Calculated properties

[r2SCAN+U] CeCrSbO6 [P-31c]: G-modulus = 69 GPa, Young modulus = 183 GPa